First-principles data

According to GGA-PBEsol, In4AlPSb4 (space group P4mm) (at 8 GPa) has a volume per atom of 22 Å^3/atom. At the GGA-PBEsol level, L12 LaPb3 shows a density of electronic states g(E) within roughly 0.2 eV on either side of the Fermi level of 0.610 states/eV per atom. At the PET-OMAD-S (machine-learned potential) level, TiTaGe2 (space group Cmmm) (at 5 GPa) shows a volume per atom of 16 Å^3/atom. According to vdW-DF-C09, MnSbS3 (space group No. 148) ((0001) in-plane biaxial strain of -1.6%) has a calculated minimum direct band gap of 0.573 eV.